Computed values

r2SCAN+rVV10 run on hydroxylated α-cristobalite SiO2(101) (4.9 OH/nm², single silanols), etch step (*O)Si(CH3)3 + HCl(g) → *OH + SiCl(CH3)3(g) (HCl breaking the last Si-O back bond), A_cell = 1.63 nm² finished: vacuum-referenced highest occupied eigenvalue of the slab prior to the step = -7.30 eV, energy of the lowest unoccupied state of the initial slab, referenced to vacuum = -1.37 eV, dipole change Δμ per cell along the outward surface normal (TS minus starting surface) = -0.05 e Å
r2SCAN+rVV10 run on Si(110) with hydrogen termination, reaction CH3(g) + H* → CH4(g) (abstraction by a radical) at a surface Si atom, A_cell = 1.25 nm² (remark: its k-points omit Γ, so the gap may be too wide) finished: position of the slab's highest filled level on the vacuum scale prior to the reaction step = -5.30 eV, E_LUMO of the slab vs. vacuum (before the step) = -3.23 eV, E_HOMO − E_vac of the slab after the reaction step with any gaseous product removed = -5.06 eV